MgZn3S2Se2 (P3m1) by PW91 => calculated E_gap 1.4 eV
Al2Fe6C (P4/mmm), iron-site cobalt (14-fold site), substituted fraction x = 1/24 by GGA-PBEsol => unit cell dimension a 3.749 Å, lattice parameter c 6.871 Å, mean dopant–neighbour distance over the 2 closest atoms 1.875 Å, volumetric strain based on volume per atom -0.140 %
MoSTe (Cm), isolated sheet, 3-layer stack by PBE+D3(BJ) => average distance from each atom to its closest neighbor 2.502 Å, thickness excluding van der Waals radii 17.11 Å, mean interlayer d-spacing 6.689 Å
(11-20) ordered Ga0.75Al0.25P0.75As0.25 surface (R3m), 9.7-Å-thick slab by vdW-DF-C09 => calculated minimum direct band gap 1.331 eV